Calculated properties

the cadmium magnesium zinc telluride Cd$_2$Mg$_3$Zn$_5$Te$_{10}$ in Pm, #6 was studied in DFT-HSE06 (remark: doubtful: it includes the strain energy of another functional's geometry), where its energy of mixing from CdZn4Te5 and CdMg4Te5 in the Cm structure equals 7.101 meV/atom.

the cadmium magnesium zinc telluride CdMg$_2$Zn$_2$Te$_5$ in Pm, #6 was studied in DFT-HSE06 (remark: doubtful: it includes the strain energy of another functional's geometry), where its energy of mixing from CdZn4Te5 and CdMg4Te5 in the Cm structure equals 9.356 meV/atom.